Computed values

We ran DFT-r2SCAN on CuTiS3 in Pnma and found that its mean Cu Bader volume is 12.4 Å3, its mean Ti Bader volume is 8.8 Å3 and its mean S Bader volume is 24.8 Å3.
We ran DFT-r2SCAN on Y2ZrPt9 in P4/mmm and found that its mean Y Bader volume is 12.2 Å3, its mean Zr Bader volume is 11.4 Å3 and its mean Pt Bader volume is 18.5 Å3.
When Nb3Ir2In3 in P-62m is calculated with DFT-r2SCAN, the mean Nb Bader volume is 14.7 Å3, the mean Ir Bader volume is 20.9 Å3 and the mean In Bader volume is 20.3 Å3.
We ran DFT-r2SCAN on Ag7Sb in Fm-3m and found that its mean Ag Bader volume is 17.8 Å3 and its mean Sb Bader volume is 21.6 Å3.
We ran r²SCAN+U on LaMoF6 in C2/m and found that its mean La Bader volume is 18.2 Å3, its mean Mo Bader volume is 13.4 Å3 and its mean F Bader volume is 13.7 Å3.
We ran DFT-r2SCAN on SrCrHO2 in P4/mmm and found that its mean Sr Bader volume is 15.2 Å3, its mean Cr Bader volume is 8.3 Å3, its mean O Bader volume is 12.3 Å3 and its mean H Bader volume is 6.8 Å3.
We ran DFT-r2SCAN on YMg9Zn2 in I41/amd and found that its mean Y Bader volume is 23.9 Å3, its mean Mg Bader volume is 12.0 Å3 and its mean Zn Bader volume is 54.0 Å3.
When KMo2SbO8 in P-1 is calculated with DFT-r2SCAN, the mean K Bader volume is 20.2 Å3, the mean Mo Bader volume is 9.8 Å3, the mean Sb Bader volume is 19.5 Å3 and the mean O Bader volume is 15.8 Å3.
When Am2MoN4 in Fddd is calculated with DFT-r2SCAN, the mean Am Bader volume is 18.8 Å3, the mean Mo Bader volume is 11.8 Å3 and the mean N Bader volume is 14.6 Å3.
We ran DFT-r2SCAN on PrIr4B4 in P42/n and found that its mean Pr Bader volume is 18.3 Å3, its mean Ir Bader volume is 17.5 Å3 and its mean B Bader volume is 7.2 Å3.
When La4Zn3In5 in Pm is calculated with DFT-r2SCAN, the mean La Bader volume is 24.8 Å3, the mean Zn Bader volume is 22.6 Å3 and the mean In Bader volume is 30.1 Å3.
When BaYAgS3 in Cmcm is calculated with DFT-r2SCAN, the mean Ag Bader volume is 19.0 Å3, the mean Ba Bader volume is 26.4 Å3, the mean Y Bader volume is 14.6 Å3 and the mean S Bader volume is 28.9 Å3.